We ran r2SCAN meta-GGA on Ni6BiSb5 (space group P-62m, no. 189) and found that its mass density is 9.26 g/cm³, its energy above the lowest-energy combination of other phases is 9 meV per atom, its cohesive energy is 3.78 eV/atom and its density of states at the Fermi level is 0.48 per eV per atom. We ran r2SCAN meta-GGA on Y2ZnSe4 (space group Fd-3m, no. 227) and found that its mass density is 4.93 g/cm³, its energy above the lowest-energy combination of other phases is 49 meV per atom and its cohesive energy is 4.60 eV/atom. We ran r2SCAN+rVV10 on AlZr3GeSiTe3 (space group Pmn21) and found that its mass density is 6.74 g/cm³, its energy above the lowest-energy combination of other phases is 41 meV per atom, its cohesive energy is 5.09 eV/atom and its density of states at the Fermi level is 0.30 per eV per atom. When Na16W7TeO32 (space group P-43m, no. 215) is calculated with r2SCAN meta-GGA, the mass density is 5.06 g/cm³, the energy above the lowest-energy combination of other phases is 9 meV per atom and the cohesive energy is 5.20 eV/atom. When Ir2BiSb5 (space group C2/m, no. 12) is calculated with r2SCAN+rVV10, the mass density is 9.74 g/cm³, the energy above the lowest-energy combination of other phases is 34 meV per atom and the cohesive energy is 4.29 eV/atom. We ran r2SCAN+rVV10 on Ta17S2 (space group I4/mmm, no. 139) and found that its mass density is 15.59 g/cm³, its energy above the lowest-energy combination of other phases is 22 meV per atom, its cohesive energy is 8.01 eV/atom and its density of states at the Fermi level is 0.96 per eV per atom. We ran HSE06 hybrid DFT on In7Ga8Al16SbO48 (space group P2, no. 3) and found that its mass density is 4.77 g/cm³. We ran r2SCAN meta-GGA on ZrAl4C4 (space group P-3m1, no. 164) and found that its mass density is 3.86 g/cm³, its energy above the lowest-energy combination of other phases is 20 meV per atom and its cohesive energy is 6.00 eV/atom. We ran DFT-LDA on Zr4IrPt3Au4 (space group Amm2) and found that its mass density is 15.53 g/cm³, its energy above the lowest-energy combination of other phases is 22 meV per atom and its density of states at the Fermi level is 0.32 per eV per atom. We ran r2SCAN+rVV10 on PdPtAl2 (space group P4/mmm, no. 123) and found that its mass density is 10.40 g/cm³, its cohesive energy is 5.45 eV/atom and its density of states at the Fermi level is 0.302 per eV per atom. We ran r2SCAN meta-GGA on CoRhPt (space group P3m1, no. 156) and found that its mass density is 14.56 g/cm³, its energy above the lowest-energy combination of other phases is 62 meV per atom, its cohesive energy is 5.31 eV/atom and its density of states at the Fermi level is 1.02 per eV per atom. When MgMo6Cl14 (space group R-3, no. 148) is calculated with r2SCAN+rVV10, the mass density is 3.54 g/cm³, the energy above the lowest-energy combination of other phases is -3 meV per atom and the cohesive energy is 4.00 eV/atom. When LaCu3 (space group R-3m, no. 166) is calculated with r2SCAN+rVV10, the mass density is 8.24 g/cm³, the energy above the lowest-energy combination of other phases is 46 meV per atom, the cohesive energy is 4.26 eV/atom and the density of states at the Fermi level is 0.57 per eV per atom. We ran r2SCAN meta-GGA on BaCa2O3 (space group P-3m1, no. 164) and found that its mass density is 4.58 g/cm³, its energy above the lowest-energy combination of other phases is 88 meV per atom and its cohesive energy is 5.43 eV/atom. We ran r2SCAN meta-GGA on BeGaVO4 (space group Pnma, no. 62) and found that its mass density is 4.97 g/cm³, its energy above the lowest-energy combination of other phases is 24 meV per atom and its cohesive energy is 5.76 eV/atom. We ran r2SCAN meta-GGA on CuAl2VN4 (space group I-42m, no. 121) and found that its mass density is 4.37 g/cm³, its energy above the lowest-energy combination of other phases is 136 meV per atom and its cohesive energy is 5.38 eV/atom.